When the (12-31) face of Hf2Ni12P7 (P-6, hexagonal) is calculated with r²SCAN, the Ead of F using r²SCAN is -2.013 eV.
We ran r²SCAN on the (111) face of cubic TiAl3 and found that its Ead of F using r²SCAN is -1.192 eV.
When the (010) face of MgHf2N3 (Pnma, orthorhombic) is calculated with r²SCAN, the Ead of F using r²SCAN is -2.541 eV.
When the (131) face of monoclinic Nb6C5 is calculated with r²SCAN, the Ead of F using r²SCAN is -1.384 eV.